Calculated properties

Crystal, Space group, Case, Functional, Result, lab value
perovskite PrVO3, -, -, DFT-HSE06, crystallographic density Dx 6.67 g/cm^3; energy above the lowest-energy combination of other phases -99 meV per atom, "density = 6.759 g/cm³ (perovskite, from unit-cell volume)"
BeIn16Ge7Te32, No. 82, -, DFT-PBEsol, crystallographic density Dx 5.52 g/cm^3; energy above the lowest-energy combination of other phases 81 meV per atom, -
LaCu4Al, No. 65, -, DFT-r2SCAN, crystallographic density Dx 7.17 g/cm^3; energy above the lowest-energy combination of other phases -4 meV per atom; cohesive energy of the solid 4.13 eV per atom; density of states at the Fermi level 0.48 per eV per atom, -
SrPt2Zn4, No. 136, -, DFT-r2SCAN, crystallographic density Dx 9.91 g/cm^3; energy above the lowest-energy combination of other phases -18 meV per atom; cohesive energy of the solid 3.35 eV per atom; density of states at the Fermi level 0.26 per eV per atom, -
CaRhAgH6, No. 216, -, DFT-r2SCAN, crystallographic density Dx 4.95 g/cm^3; energy above the lowest-energy combination of other phases 6 meV per atom; cohesive energy of the solid 3.08 eV per atom, -
mercury(I) perrhenate, No. 14, -, r2SCAN+rVV10, crystallographic density Dx 7.62 g/cm^3; energy above the lowest-energy combination of other phases -30 meV per atom; cohesive energy of the solid 4.78 eV per atom, HgReO4 (phase not stated): density = 7.23 g/cm³
AuAsTe, C2/m, -, r2SCAN+rVV10, crystallographic density Dx 9.21 g/cm^3; energy above the lowest-energy combination of other phases 69 meV per atom; cohesive energy of the solid 3.11 eV per atom; density of states at the Fermi level 0.18 per eV per atom, -
Hf18Ti9C27N, No. 12, without spin polarization, DFT-r2SCAN, crystallographic density Dx 10.32 g/cm^3; cohesive energy of the solid 7.66 eV per atom; density of states at the Fermi level 0.136 per eV per atom, -
MgGaF5, No. 20, -, DFT-r2SCAN, crystallographic density Dx 4.09 g/cm^3; energy above the lowest-energy combination of other phases 17 meV per atom; cohesive energy of the solid 4.56 eV per atom, -
MgTe2O5, No. 60, -, r2SCAN+rVV10, crystallographic density Dx 5.21 g/cm^3; energy above the lowest-energy combination of other phases 12 meV per atom; cohesive energy of the solid 4.29 eV per atom, -
Ni2CuSi4, No. 166, -, DFT-r2SCAN, crystallographic density Dx 5.33 g/cm^3; energy above the lowest-energy combination of other phases 260 meV per atom; cohesive energy of the solid 4.61 eV per atom; density of states at the Fermi level 0.37 per eV per atom, -
Ca3Ti2O7, Cmc21, -, r2SCAN+rVV10, crystallographic density Dx 3.84 g/cm^3; energy above the lowest-energy combination of other phases 12 meV per atom; cohesive energy of the solid 6.50 eV per atom, density = 3.75 g/cm³ (annealed at 1200 C)